Computed values

Crystal & Space group & System & Method & Remark & Result \\
\hline
La$_{2}$SnI$_{2}$ & #164 & neutral tin vacancy (V$_{\mathrm{Sn}}$), 35-atom supercell, referenced to the pure elements & MS1 & doubtful: it includes the strain energy of another functional's geometry & ΔE$_{f}$ 2.54 eV \\
Mg$_{3}$Hf$_{3}$Zr & #176 & - & r2SCAN+SOC & - & mean density of states in a window of roughly ±0.4 eV centred on E$_{F}$ 0.795 states/eV per atom \\
SnGe$_{3}$Te$_{4}$ & #6 & neutral tin vacancy (V$_{\mathrm{Sn}}$), simulation box of 32 atoms & DFT (LDA) & - & calculated largest gap near E$_{F}$ 0.483 eV; calculated E$_{LUMO}$ − E$_{HOMO}$ 0.000 eV \\
GaAl$_{4}$PAs$_{4}$ & #8 & - & DFT-HSE06 & - & a-axis lattice constant 20.72 Å; cell length b 3.990 Å; lattice constant c 5.635 Å; mass per unit volume 3.764 g/cm^3; average nearest-neighbour interatomic distance 2.425 Å; conventional unit-cell parameter β 105.8 deg \\
Li$_{2}$TlAsI$_{6}$ & #148 & (10-10) surface, 8.3 Å thick layer & MS2 & doubtful: it includes the strain energy of another functional's geometry & γ$_{surf}$ 0.11 J/m2 \\
Ta2Nb10Sn3As & Pmmm & Pb substituting for Sn (next to 10 Nb and 2 Ta), 1 in 6 & DFT-r2SCAN & - & a-axis lattice constant 5.246 Å; cell length b 5.289 Å; lattice constant c 10.53 Å; average nearest-neighbor distance at the 12-coordinate dopant site 2.981 Å; ΔV$_{atom}$/V$_{atom}$ 0.367 % \\
BaAuSbTe3 & P21/m & (010) surface, 6.7 Å film & DFT-HSE06 & - & ionization potential (IP) 4.59 eV \\
Ga$_{8}$P$_{7}$As & #42 & neutral phosphorus self-interstitial (P$_{\mathrm{i}}$), simulation box of 32 atoms & rSCAN & - & calculated largest gap near E$_{F}$ 0.743 eV; calculated E$_{LUMO}$ − E$_{HOMO}$ 0.000 eV \\